Calculated properties

At the r2SCANh level, Hf₃SnO₈ (P1) (remark: without LO-TO splitting) shows a highest Γ-point phonon frequency of 781 cm-1.